Simulation summary

polar orthorhombic (Pca21) ZrO2 with C on 3.12% of the cation sites, stress-free, one quasi-random Zr31CO64 cell, single domain, axis 1 the long one and 3 along the polarization as counted from fluorite / DFT (PBEsol) (remark: not checked against measurements) / elastic constant C44 75 GPa / elastic constant C55 77 GPa / elastic constant C66 108 GPa
PF2(ads) → PF(ads) + F(ads) on NiSi(010) (Ni/Si termination, b < a < c) / rev-vdW-DF2 (remark: not checked against measurements) / ΔE_rxn (species adsorbed separately) -1.29 eV
pristine C54 TiSi2(001), surface Ti atom (bonded to 8 Si, and to O of the adsorbate; level with the adsorbate-free surface's top heavy atom; one of 2 alike) beside intact adsorbed acetic acid, coverage 0.64 per nm² / RPBE ΔSCF on r2SCAN+rVV10 geometries (remark: its lab check passed, but had no case like this; the thin slab distorts; the surface is metastable, as it has a lower form; its calibration, in a metal, may not carry over) / Ti 2p3/2 core-electron binding energy (CEBE) from E_F on a scale anchored to one measured line 453.90 eV
gas-phase reaction Mo((CH3)3CN)2(N(CH3)2)2 → Mo((CH3)3CN)2(N(CH3)2) + N(CH3)2 / a collision-limit estimate on ωB97M(2)//PBE0-D3(BJ) with Lindemann falloff (remark: not checked against measurements) / upper bound on the rate constant as log10(k/s⁻¹), 300 °C, 100 Pa N2 -8.6
amorphous Ga-Zn oxide (Ga:Zn = 1:2), Zn atom (bonded to 4 O; to 5 O without the defect; 3.80 Å from the defect) at an O vacancy (charge +2; the missing O was bonded to 2 Ga and 2 Zn; nearest metals Zn at 1.6 Å, Zn at 2.1 Å, Ga at 2.4 Å, Ga at 2.9 Å and Zn at 3.1 Å) / HSE06 on r2SCAN geometries (remark: such values missed their lab check; a learned potential made the glass; includes a lasting rearrangement of the glass) / nuclear quadrupole coupling constant C_Q of ⁶⁷Zn -24.4 MHz
wet-etch reaction in which aqueous HF2⁻ breaks the Ge-Ge bond of germanium modeled as a Ge(GeH3)2F-GeH3 cluster, 3 further explicit waters, etchant at 1 mol/L, associative path / ωB97M-V/C-PCM//B3LYP-D4 (remark: this method missed its lab check; no saddle was found, so a constrained structure stands in for it) / relative Gibbs energy of TS1 (Ge-F formation, 25 °C, separated reactants taken as zero) 49.1 kJ mol⁻¹
individual In atom on the (111) surface of Al, unreacted with the surface / r2SCAN+rVV10 (remark: this method missed its lab check) / atomic binding energy to the surface, referenced to the atom in vacuum (positive if bound) 2.41 eV
reaction Ru(C2H5)Cp(CO)2* + O* → Ru(cyclo[CCHCHCHCH])(C2H5)(CO)2* + OH* on Ru(0001) / rev-vdW-DF2 (remark: this method puts whole depositions too far uphill; a ligand is bound by another atom than usual) / ΔE_rxn (species adsorbed separately) -0.89 eV